1. amorphous mixed oxide of indium, gallium and zinc in the atomic proportions 1:3:6, O atom (bonded to 4 Zn; 3.78 Å from the defect) at an O vacancy with one H 4.0 Å away (charge -1; as H on metal; the missing O was bonded to 2 Ga and 2 Zn; the metals nearest to the vacant site are Ga at 1.3 Å, Zn at 1.8 Å, Zn at 2.0 Å, Zn at 3.1 Å and Ga at 3.6 Å): r²SCAN (remark: not checked against measurements; a learned potential made the glass; metals trap two of the electrons, and in HSE06 such forms are almost never as stable as charge +1; includes a lasting rearrangement of the glass; without the cell's charged background, about 0.2 eV higher per unit of positive charge; with the core hole its sign may differ) O 1s XPS binding energy shift (initial-state approximation) referenced to the mean of all O sites in the defect-free film -0.03 eV, O 1s binding energy shift in the initial-state approximation, relative to the same atom without the defect -0.19 eV
2. amorphous Ga-Zn oxide (Ga:Zn = 5:1), O atom (bonded to 2 Ga and 1 Zn; 3.82 Å from the defect) at interstitial H (charge -1; as H on metal; nearest metals Ga at 1.5 Å, Zn at 2.1 Å, Ga at 2.5 Å, Ga at 2.8 Å and Ga at 2.9 Å): r²SCAN (remark: not checked against measurements; a learned potential made the glass; usually not the lowest form at this charge; without the cell's charged background, about 0.2 eV higher per unit of positive charge; with the core hole its sign may differ) O 1s XPS binding energy shift (initial-state approximation) referenced to the mean of all O sites in the defect-free film -0.12 eV, O 1s binding energy shift in the initial-state approximation, relative to the same atom without the defect -0.01 eV
3. amorphous mixed oxide of indium, gallium and zinc in the atomic proportions 2:3:1, O atom (bonded to 2 Ga and 2 Zn; 2.68 Å from the defect) at an O vacancy (charge 0; the missing O was bonded to 1 In and 2 Ga; nearest metals Ga at 1.6 Å, In at 1.7 Å, Ga at 2.2 Å, Zn at 2.9 Å and In at 3.1 Å): r²SCAN (remark: not checked against measurements; a learned potential made the glass; with the core hole its sign may differ) O 1s XPS binding energy shift (initial-state approximation) referenced to the mean of all O sites in the defect-free film 0.16 eV, O 1s binding energy shift in the initial-state approximation, relative to the same atom without the defect -0.15 eV
4. a-In-Ga-O (cation ratio In:Ga = 1:5), O atom (bonded to 3 Ga; 2.81 Å from the defect) at interstitial H (charge -1; as H on metal; nearest metals Ga at 1.5 Å, In at 2.3 Å, Ga at 2.3 Å, Ga at 3.5 Å and Ga at 3.5 Å): r²SCAN (remark: not checked against measurements; a learned potential made the glass; usually not the lowest form at this charge; includes a lasting rearrangement of the glass; without the cell's charged background, about 0.2 eV higher per unit of positive charge; with the core hole its sign may differ) O 1s XPS binding energy shift (initial-state approximation) referenced to the mean of all O sites in the defect-free film 0.28 eV, O 1s binding energy shift in the initial-state approximation, relative to the same atom without the defect -0.06 eV
5. amorphous mixed oxide of indium, gallium and zinc in the atomic proportions 3:2:1, O atom (bonded to 2 In and 2 Zn; 3.54 Å from the defect) at an O vacancy holding one H (charge +1; as H on metal; the missing O was bonded to 1 In, 2 Ga and 1 Zn; nearest metals Ga at 1.9 Å, In at 2.4 Å, Zn at 2.5 Å, Ga at 2.6 Å and Ga at 3.5 Å): r²SCAN (remark: not checked against measurements; a learned potential made the glass; without the cell's charged background, about 0.2 eV higher per unit of positive charge; with the core hole its sign may differ) O 1s XPS binding energy shift (initial-state approximation) referenced to the mean of all O sites in the defect-free film -0.34 eV, O 1s binding energy shift in the initial-state approximation, relative to the same atom without the defect 0.09 eV
6. amorphous In-Ga-Zn oxide (In:Ga:Zn = 3:1:1), O atom (bonded to 2 In and 1 Ga; 2.80 Å from the defect) at interstitial H (charge -1; as H on metal; nearest metals Zn at 1.6 Å, In at 2.0 Å, In at 2.7 Å, Ga at 3.1 Å and In at 3.4 Å): r²SCAN (remark: not checked against measurements; a learned potential made the glass; usually not the lowest form at this charge; without the cell's charged background, about 0.2 eV higher per unit of positive charge; with the core hole its sign may differ) O 1s XPS binding energy shift (initial-state approximation) referenced to the mean of all O sites in the defect-free film 0.06 eV, O 1s binding energy shift in the initial-state approximation, relative to the same atom without the defect -0.02 eV
7. amorphous In-Ga oxide (In:Ga = 2:1), O atom (bonded to 4 In; 2.97 Å from the defect) at an O vacancy holding one H (charge +1; as H on metal; the missing O was bonded to 4 In; nearest metals In at 2.0 Å, In at 2.3 Å, In at 2.4 Å, In at 2.5 Å and In at 3.3 Å): r²SCAN (remark: not checked against measurements; a learned potential made the glass; includes a lasting rearrangement of the glass; without the cell's charged background, about 0.2 eV higher per unit of positive charge; with the core hole its sign may differ) O 1s XPS binding energy shift (initial-state approximation) referenced to the mean of all O sites in the defect-free film -0.10 eV, O 1s binding energy shift in the initial-state approximation, relative to the same atom without the defect 0.19 eV